DFT results

When the (010) facet of CuZnGaSe3 (space group #8) (7.9 Å film) is calculated with HSE, the mean distance to the nearest neighbour is 2.381 Å, the distance between the film's outermost nuclei is 6.575 Å and the shortest distance between two atoms is 2.333 Å.

When the (10-10) surface of Zr6CN2 (space group P-31m) (4.9 Å film) is calculated with r2SCAN+SOC, the work function is 3.03 eV.